DFT results

r2SCAN run on amorphous Ga2O3 (a-Ga2O3), Ga atom (neighbours O at 1.78, 1.85, 1.89, 1.91 and 2.32 Å; nearest metal Ga at 2.92 Å; 4.92 Å from the defect) at an O vacancy (charge +1; the missing O was bonded to 3 Ga; nearest metals Ga at 1.9 Å, Ga at 2.4 Å, Ga at 3.0 Å, Ga at 3.2 Å and Ga at 3.7 Å) (remark: a learned potential made the glass; this form is never the stable one in HSE06) finished: Ns↑ − Ns↓ in the atom's PAW sphere = 0.001 electrons, atomic p spin population (PAW sphere) = 0.001 electrons, local d spin magnetization in the PAW sphere = 0.001 electrons
LAK on r2SCAN geometries run on amorphous In-Ga-Zn oxide (In:Ga:Zn = 4:1:1), Ga atom (neighbours O at 1.89, 1.91, 1.93 and 2.05 Å; nearest metal Ga at 2.86 Å; 1.9 Å from the defect) with the most spin in its sphere at an O vacancy holding one H (charge 0; as H on metal; the missing O was bonded to 3 In and 1 Zn; nearest metals In at 1.9 Å, Ga at 1.9 Å, In at 2.5 Å, In at 3.0 Å and Zn at 3.0 Å) (remark: a learned potential made the glass; the structure isn't a minimum in HSE06; it may ionize in a larger cell; this form is never the stable one in HSE06) finished: Ns↑ − Ns↓ in the atom's PAW sphere = 0.061 electrons, atomic p spin population (PAW sphere) = 0.080 electrons, local d spin magnetization in the PAW sphere = 0.010 electrons